With PET-OMat-S (machine-learned potential), we obtain for Ca3Zn (Pm-3m, No. 221) a formation energy of -0.01 eV per atom.

With mBEEF, we obtain for HgCd4Se2Te3 (R3m, No. 160) (remark: doubtful: it includes the strain energy of another functional's geometry) a formation energy of -0.52 eV per atom.